DFT results

According to r2SCAN meta-GGA, zinc metastannate (Pnc2, #30) has a m_e* of 0.21 m_0. At the PBEsol+D3 level, Ga8Te3Se5 (Cm) shows a m_e* of 0.11 m_0. At the DFT-LDA level, a two-dimensional (2D) nanosheet of cobalt(III) chloride (C2/m, #12) (2 layers) (remark: doubtful) shows a m_e* of 5.53 m_0. At the rev-vdW-DF2 level, ScGeBiTe4 (R3m) shows a m_e* of 0.50 m_0. At the OFR2 level, Lu2Zr2O7 pyrochlore shows a m_e* of 0.56 m_0. According to DFT (PBEsol), PbBiSbO6 (P312) has a m_e* of 0.43 m_0. According to DFT (PBEsol), Ba2SnO4 (Ama2) has a m_e* of 0.40 m_0. At the r2SCAN+D3(BJ) level, a two-dimensional (2D) nanosheet of MgMn2O8 (P-3m1, #164) (1 layer) (remark: doubtful) shows a m_e* of 5.16 m_0. According to DFT (PBEsol), Cs2La2SnPbF12 (P3, #143) has a m_e* of 0.85 m_0. According to DFT (PBEsol), Cs2MnF2Cl4 (I4/mmm, #139) has a m_e* of 1.22 m_0. At the mBJ level, ordered CaAlSi0.5Ge0.5O4F (C2, #5) shows a m_e* of 0.55 m_0. At the r2SCAN meta-GGA level, ordered Sr0.8Ca0.2O (I4/m, #87) (remark: doubtful) shows a m_e* of 0.53 m_0. According to r2SCAN+D3(BJ)-ATM, In3Ga4P2As5 (Cm, #8) has a m_e* of 0.05 m_0. At the r2SCAN+D3(BJ)-ATM level, ZrPtSSe3 (Pm, #6) (remark: doubtful) shows a m_e* of 0.48 m_0. According to r2SCAN+D3(BJ)-ATM, CuGe2P3 (Cc) (remark: doubtful: the gap is so narrow that the bands may be inverted) has a m_e* of 0.19 m_0. According to DFT (PBEsol), ordered In0.25Al0.25Ga0.5P0.75Sb0.25 (Pm, #6) (remark: doubtful: the gap is so narrow that the bands may be inverted) has a m_e* of 0.11 m_0. According to rMS-RPBEl, Hg2ZnS3 (Cmc21) has a m_e* of 0.07 m_0. According to DFT-LDA, a sheet of CdBr2 (P63mc) (4 layers) has a m_e* of 0.25 m_0. According to r2SCAN+D3(BJ), a two-dimensional (2D) nanosheet of MoSSe (Pnnm, #58) (3 layers) (remark: doubtful) has a m_e* of 0.66 m_0. At the HISS level, YZnAsO (R-3m, #166) shows a m_e* of 0.35 m_0. According to HSE06 hybrid DFT, ordered Rb0.8K0.2F (I4/m, #87) has a m_e* of 0.49 m_0. At the DFT (PBEsol) level, Ac4Cu4O4Se3S (I4mm, #107) shows a m_e* of 0.28 m_0. At the DFT (PBEsol) level, ScCuSSe (C2/m, #12) shows a m_e* of 0.75 m_0. At the SOGGA level, spinel Sn3N4 (Fd-3m) shows a m_e* of 0.10 m_0.